cubic Ag4YBa (F-43m, cubic), constrained to the BaYPt4 lattice | GGA-PBEsol | density of electronic states g(E) within roughly 0.2 eV on either side of the Fermi level 0.800 states/eV per atom